First-principles data

Crystal  System  Method  Remark  Result
free-standing HfO2 slab (parent phase: tetragonal P42/nmc, orientation: (112), cation layers: 8)  orientation given for a 3.6 × 3.6 × 5.2 Å bulk cell, each surface carrying 5 adsorbed H2O per 36 Å²  r2SCAN+rVV10  not checked against measurements; the film left that phase as it relaxed, and what it became depends on the search  average metal–oxygen bond distance for surface O bonded to 3 cations 2.08 angstrom; average q_Bader of surface O bound to 3 cations -1.31 e; mean OH–cation bond distance for surface OH with 1 cation neighbour 2.12 angstrom; mean Bader charge qB of surface OH ligands bound to 1 metal centre -0.68 e; average bond length of surface OH bridging 2 metal atoms 2.17 angstrom; mean Bader charge of surface μ_2-OH -0.69 e
a free-standing (010) film of 6 cation layers cut from monoclinic (P21/c) ZrO2  with 2 NH3 taken up on each face per 27 Å² cell  r2SCAN+rVV10  not checked against measurements  average metal–oxygen bond distance for surface O bonded to 3 cations 2.14 angstrom; average q_Bader of surface O bound to 3 cations -1.33 e; average bond length of surface OH bridging 2 metal atoms 2.21 angstrom; mean Bader charge of surface μ_2-OH -0.73 e
polar o-phase (Pca21) Hf0.5Zr0.5O2 (101) film with 8 layers of metal ions and vacuum on both sides  P ∥ c, alt. Hf/Zr planes, O swapped for NH on both sides, 3 per side per 37 Å²  r2SCAN+rVV10  not checked against measurements; it may have no barrier to the lower form; only metastable  mean bond length of oxygen with 3 cation neighbours on the negatively polarised face 2.08 angstrom; mean atoms-in-molecules (AIM) charge per O atom bonded to 3 cations at the negative (P−) polar face -1.31 e